Calculated properties

crystalline Si2Br6, molecular crystal, space group C2/m, Z = 1 in the primitive cell; rev-vdW-DF2; mean r(Si–Br) 2.223 Å; mean Si-Si bond length 2.337 Å; smallest intermolecular Br–Si separation 4.17 Å; intermolecular d_min(Br···Br) 3.89 Å